Computed values

Task: estimate the PET-OMAD-S (machine-learned potential) result for PtCuSn$_2$ in P$\bar{3}$m1, No. 164.
Answer: bulk modulus 103 GPa

Task: estimate the PET-OMAD-S (machine-learned potential) result for Sn$_4$Ge$_3$Si$_5$ in Cm, No. 8.
Answer: bulk modulus 52 GPa

Task: estimate the PET-OMat-S (machine-learned potential) result for Ni$_3$CoB$_4$ in Pm, No. 6.
Answer: bulk modulus 267 GPa

Q: What does MACE-MPA-0 (machine-learned potential) give for Cd2Mn3O5 in I4/mmm?
A: The bulk modulus is 153 GPa.